{"formula": "Al8NiCu3", "sg": "Pm-3m, no. 221", "xc": "DFT-LDA", "formation energy [eV per atom]": -0.29}
{"formula": "Sn2CdMgP2As2", "sg": "P1, no. 1", "xc": "DFT-LDA", "mean electron effective mass [electron masses]": 0.05}
{"formula": "WAu6Sn", "sg": "P4/mmm", "xc": "r2SCAN meta-GGA", "density [g/cm³]": 17.11, "mean distance to the nearest neighbour [Å]": 2.857, "lattice constant a [Å]": 4.374, "lattice constant c [Å]": 7.530, "mean distance from the Au site to its 12 nearest neighbours [Å]": 2.955}
{"formula": "AlTi4Ge", "sg": "I422, no. 97", "xc": "PET-OMAD-S (machine-learned potential)", "elastic constant C44 [GPa]": 77.43, "Poisson's ratio (Hill average)": 0.273, "longitudinal speed of sound in a polycrystal [km/s]": 6.181, "transverse speed of sound in a polycrystal [km/s]": 3.455, "elastic Debye temperature [K]": 453.7}
{"formula": "Ru2MoW3", "sg": "Cmmm, no. 65", "xc": "HISS", "density of states within about 0.2 eV of the Fermi level [states/eV per atom]": 0.538}
{"formula": "K2GeBr4", "sg": "C2/m, no. 12", "case": "ε_biax = +1% in the (001) plane, all other strains zero", "xc": "r2SCAN meta-GGA", "energy relative to the unstrained cell [meV/atom]": 0.770, "mean in-plane stress, positive in tension [GPa]": 0.377}
{"formula": "Sn3NO4F3", "sg": "R3, no. 146", "xc": "SevenNet-l3i5 (machine-learned potential)", "formation energy [eV per atom]": -1.35}
{"formula": "CuTe2S", "sg": "Cm, no. 8", "case": "cell parameters taken from AgTe2S", "xc": "r²SCAN+SOC", "density of states within about 0.2 eV of the Fermi level [states/eV per atom]": 0.375, "mean Fermi velocity [10⁵ m/s]": 4.674}
{"formula": "Al3NiCoRu", "sg": "P4mm, no. 99", "xc": "SevenNet-0 (machine-learned potential)", "highest zone-centre vibration of the computed cell [cm⁻¹]": 355.6}
{"formula": "RuTi2Si2", "sg": "Immm, no. 71", "case": "biaxial ε∥ = +0.8%, (001) plane", "xc": "HSE06 hybrid DFT", "lowest optical phonon at the zone centre (negative if imaginary) [cm⁻¹]": 146.8}
{"formula": "ZnHgMgTe3", "sg": "Pmm2, no. 25", "xc": "PET-OMat-S (machine-learned potential)", "formation energy [eV per atom]": -0.49}
{"formula": "Nb4CN3", "sg": "Amm2, no. 38", "xc": "AM05", "density of states within about 0.2 eV of the Fermi level [states/eV per atom]": 0.390}
{"formula": "PbSc", "sg": "Cmcm, no. 63", "xc": "HSE06 hybrid DFT", "remark": "without LO-TO splitting", "highest zone-center phonon frequency [cm⁻¹]": 208}
{"formula": "ZnHg3SeTe3", "sg": "Pm, no. 6", "xc": "GGA-PBEsol", "volume [Å³ per atom]": 31.3}
{"formula": "MgGeP2", "sg": "P-4m2", "xc": "GGA-PBEsol", "computed smallest direct gap [eV]": 0.222, "experimental value": "MgGeP2 (sphalerite, F-43m): band gap 2.0 eV"}
{"formula": "ZnAgCsSe2", "sg": "I-4m2, no. 119", "xc": "PET-MAD-S 1.6 (machine-learned potential)", "highest zone-centre vibration of the computed cell [cm⁻¹]": 176.2}